Computed values

At the DFT-HSE06 level, IrNdP (space group I4_1md, no. 109) shows a calculated energy band gap of 0.00 eV.
According to DFT-HSE06, ScSrS2 (space group R-3m, no. 166) has a calculated energy band gap of 0.00 eV.
According to evGW0@PBEsol, Ga4InPAs4 (space group R3m, no. 160) (at 6 GPa) has a calculated energy band gap of 1.37 eV.
At the PBEsol+SOC level, WCo3Si5 (space group I-4m2) (+1.6% biaxial strain in the (001) plane) shows a calculated energy band gap of 0.00 eV.